At the r2SCAN+rVV10//rev-vdW-DF2 level, the reaction Ir(CH2CHCHCH2)(Cp)* → Ir(cyclo[CCHCHCHCH])(CH2CHCHCH2)* + H* on Ir(211) precovered with 7.7 CO per nm² (1.82 nm² cell) (remark: the same calculation in rev-vdW-DF2 missed its lab check on clean surfaces' barriers) shows an intrinsic activation energy of the surface step, from the adsorbed reactant of 1.08 eV, an Ea,app (from the gas-phase reactant) of -2.37 eV and a ΔEa,app (covered − clean), with gas-phase reference states of 2.44 eV. At the optB88-vdW//rev-vdW-DF2 level, the reaction Rh(cod)(Cp)* → Rh(cyclo[CCHCHCHCH])(cod)* + H* on Rh(211) precovered with 7.9 O per nm² (1.78 nm² cell, cod: 1,5-cyclooctadiene) (remark: the same calculation in rev-vdW-DF2 missed its lab check on clean surfaces' barriers; the surface itself rearranges; the layer rearranges into a higher form than its reference, and a lower one may exist; an adsorbate's ring lies on the surface, and has nearly left its metal) shows an intrinsic activation energy of the surface step, from the adsorbed reactant of 1.08 eV. According to optB88-vdW//rev-vdW-DF2, the reaction CO* → C* + O* on Mo(110) precovered with 2.3 acac per nm² (1.75 nm² cell, acac: acetylacetonate) (remark: the same calculation in rev-vdW-DF2 missed its lab check on clean surfaces' barriers; the layer has a lower arrangement that the search missed) has an intrinsic activation energy of the surface step, from the adsorbed reactant of 0.70 eV and a reverse activation energy relative to the separately adsorbed products of 2.45 eV. According to optB88-vdW//rev-vdW-DF2, the reaction Ru(C2H5)Cp(CO)2* → RuCp(CO)2* + C2H5* on Ru(0001) precovered with 7.5 CO per nm² (simulation cell of 1.59 nm² in the surface plane) (remark: the same calculation in rev-vdW-DF2 missed its lab check on clean surfaces' barriers) has an intrinsic activation energy of the surface step, from the adsorbed reactant of 0.58 eV, an Ea,app (from the gas-phase reactant) of -1.71 eV and a ΔEa,app (covered − clean), with gas-phase reference states of 0.44 eV.